r2SCAN+rVV10 run on SnS-type monolayer Pb2SeTe with Pb and Se in the upper half and Pb and Te in the lower half, after relaxation of an initially polar structure (remark: not checked against measurements) finished: minimum Pb–Se distance for 5-fold coordinated Pb = 2.80 Å, longest Pb-Se distance for 5-coordinate Pb = 3.41 Å, minimum Pb–Te distance for 5-fold coordinated Pb = 3.00 Å, longest Pb-Te distance for 5-coordinate Pb = 3.24 Å